DFT results

[PET-OMAD-S (machine-learned potential)] orthorhombic ZrSc2Pt3In3 (#38): lowest ω_opt(Γ) (< 0 if imaginary) = 74.71 cm^-1
[MACE-MPA-0 (machine-learned potential)] rhombohedral Cs2Rb2KCuAs2 (#166): GH = 4.99 GPa, Young's modulus E in the Hill approximation = 13.32 GPa, elastic modulus C11 = 25.79 GPa, elastic modulus C12 = 10.91 GPa, elastic modulus C13 = 2.49 GPa, elastic modulus C33 = 37.15 GPa